DFT results

crystal; symmetry; case; method; ionization potential (IP) [eV]
strontium magnesium sulfide SrMgS2; #166; (10-14) surface; r2SCAN; 4.95
Pb2SnO6; P-31m; (0001) surface; r2SCAN+rVV10; 8.37
rubidium indium bromide RbIn3Br4; #59; (0 0 1) surface; r2SCAN+rVV10; 5.26
TaOF3; Immm; (001) surface; r2SCAN+rVV10; 10.01
(1 0 0)-oriented GeIrS surface; #29; -; r2SCAN+rVV10; 4.79
(1 1 0)-oriented CsFe(CN)3 surface; #225; no spin; r2SCAN+rVV10; 5.81
(0 1 0)-oriented MgH2F4 surface; #31; -; r2SCAN+rVV10; 10.61
LuN; Fm-3m; (100) surface; r2SCAN; 3.28
potassium barium arsenide KBaAs; #216; (1 1 0) surface; r2SCAN+rVV10; 2.88
lanthanum zinc titanium oxide La2ZnTiO6; #148; (10-14) surface; r2SCAN; 6.13
lithium beryllium arsenide LiBeAs; #129; (0 0 1) surface; r2SCAN+rVV10; 3.26
rubidium zinc oxide Rb2Zn3O4; #15; (1 1 0) surface; r2SCAN+rVV10; 2.89
(1 0 0)-oriented TlBaOBr surface; #12; -; rev-vdW-DF2; 5.48
(11-28)-oriented Sr3SbBO3 surface; #194; -; r2SCAN+rVV10; 3.30
Cd2SbCl7; R-3m; (0001) surface; r2SCAN+rVV10; 8.09
(10-10)-oriented CeSbH surface; #194; -; r2SCAN+rVV10; 4.16
(1 1 1)-oriented cubic K2SnCl6 surface; -; -; r2SCAN+rVV10; 7.29
thallium zinc gallium sulfide TlZnGaS4; #82; (1 0 0) surface; r2SCAN+rVV10; 6.55
ThN2H2; Pa-3; (111) surface; r2SCAN+rVV10; 4.55
W2SeS3; P-3m1; (0001) surface; r2SCAN+rVV10; 4.59
(0 0 1)-oriented Cs2Cu(SH)S surface; #11; -; r2SCAN+rVV10; 3.35
(0001)-oriented Li2Ce4N4Se3 surface; #160; -; r2SCAN+rVV10; 3.92
mercury cadmium chloride HgCd2Cl6; #166; (0001) surface; r2SCAN+rVV10; 7.93
(0 1 0)-oriented BaCN2 surface; #58; -; r2SCAN+rVV10; 4.28